Simulation summary

β-lead(II) oxide (space group No. 57) | rev-vdW-DF2 | calculated band gap: 2.0 eV [measured: band gap 2.7 eV (β-PbO massicot, orthorhombic)]
ordered Ti0.5Zr0.5Se2, isolated sheet, using the HfZrSe4 cell parameters | DFT (PBEsol) | electron affinity: 5.4 eV
La3AlO6 (space group No. 8) | r2SCAN meta-GGA | volume: 15 Å³ per atom
PbSnPAs (space group No. 160), using the PbSnPSb cell parameters | revPBE+D3(BJ) (remark: without LO-TO splitting) | top optical phonon: 352 cm⁻¹
ruthenium diselenide (space group No. 58) | PET-OMat-S (machine-learned potential) (remark: without LO-TO splitting) | top optical phonon: 276 cm⁻¹
ordered W0.25Mo0.75O2 (space group No. 187), [1-100] axis strained by +2%, remaining dimensions unchanged | rev-vdW-DF2 | mean distance to the nearest neighbour: 2.043 Å | shortest distance from W to its first shell of neighbours: 2.051 Å | longest distance from W to its first shell of neighbours: 2.066 Å
NaNbS2 (space group No. 194), biaxially strained by -2.25% in the (0001) plane | GW (G0W0 from PBE) | calculated smallest direct gap: 1.815 eV
TiNbC2 (space group No. 123), biaxially strained by +1.5% in the (001) plane | PBE+SOC | calculated band gap: 0.0 eV